Simulation summary

When an O atom (bonded to 1 Ga and 2 Zn; 3.04 Å from the defect) at interstitial H (charge -1; as H on metal; nearest metals Zn at 1.6 Å, Zn at 1.7 Å, Ga at 3.0 Å, In at 3.1 Å and Zn at 3.1 Å) in low-density amorphous InGaZnO$_{4}$ (5.24 g/cm³) is calculated with LAK on r2SCAN geometries (remark: such values missed their lab check; a learned potential made the glass; usually not the lowest form at this charge; includes a lasting rearrangement of the glass; the sign means little, as η is near 1), the ¹⁷O quadrupolar coupling constant C_Q is 4.27 MHz.